Formula & Symmetry & System & Functional & Remark & Mean electron mass [electron masses] \\
\hline
oldhamite (calcium monosulfide) & - & +1.5% biaxial strain in the (001) plane, other dimensions held & optB88-vdW & doubtful & 0.44 \\
InS & - & sheet & GGA-PBEsol & - & 0.24 \\
AlB3N4 & Amm2 & at 2 GPa & r²SCAN+rVV10 & - & 0.80 \\
orthorhombic Sr$_{2}$SnS$_{4}$ & Ama2 & +2% uniaxial strain along [100] & GLLB-SC & - & 0.59 \\
monoclinic hafnium(IV) chloride (HfCl$_{4}$) & P2/c & - & PBE+D3(BJ) & - & 2.66 \\
Ba3SrTe4 & Pm-3m & - & GGA-PBE & - & 0.36 \\
MgTiO3 & C2/m & +1% biaxial strain in the (001) plane & GGA-PBE & - & 4.89 \\
TiGe2O6 & C222 & - & r²SCAN & doubtful & 2.36 \\
orthorhombic ScBN$_{2}$ & Pna2$_{1}$ & - & GGA-PBE & - & 0.99 \\
tetragonal PbSrTi$_{2}$O$_{6}$ & P4mm & - & GGA-PBE & doubtful & 0.71 \\
triclinic Y$_{2}$Sc$_{2}$InN$_{5}$ & P1 & P1 order with 63% unlike pairs & MS2 & - & 0.36 \\
hexagonal La$_{2}$LuAlO$_{6}$ & P-6m2 & - & GGA-PBE & - & 0.43 \\